Calculated properties

Compound	Space group	Functional	ΔH_mix relative to HgTe (F-43m) and CdTe (F-43m) [meV per atom]
ordered Cd0.25Hg0.75Te	P-43m	r²SCAN	4.177